crystal	symmetry	system	method	displacement of Ge from the lattice site [Å]
zinc-blende BP	F-43m	Ge on B's site, charge +1	r2SCAN	0.00
sapphire (aluminum oxide)	-	substitutional Ge on the Al site, charge +1	r2SCAN	0.01